Simulation summary

When a T-phase (P42/nmc) HfO2 (112) film with 8 layers of metal ions and vacuum on both sides (hkl in the 3.6 × 3.6 × 5.2 Å cell setting, O → 2 F substitution at a coverage of 1 per 36 Å² on each surface) is calculated with r2SCAN+rVV10 (remark: not checked against measurements), the relative energy of the parent bulk polymorph, referenced to bulk monoclinic P21/c is 127.8 meV per cation.
When a free-standing (001) film of 4 cation layers cut from polar orthorhombic (Pca21) ZrO2 (polar axis c, with 2 × (O replaced by 2 F) on each face per 27 Å² cell, faces named by its polarization as cut) is calculated with r2SCAN on r2SCAN+rVV10 geometries (remark: not checked against measurements), the relative energy of the parent bulk polymorph, referenced to bulk monoclinic P21/c is 50.0 meV per cation.
We ran PBEsol on r2SCAN+rVV10 geometries on a T-phase (P42/nmc) Hf0.5Zr0.5O2 (112) film with 8 layers of metal ions and vacuum on both sides (3 O replaced (2 F for each) per 37 Å² surface cell per side, layer-by-layer Hf/Zr ordering, indices of the 3.6 × 3.6 × 5.2 Å bulk cell) (remark: not checked against measurements) and found that its relative energy of the parent bulk polymorph, referenced to bulk monoclinic P21/c is 106.6 meV per cation.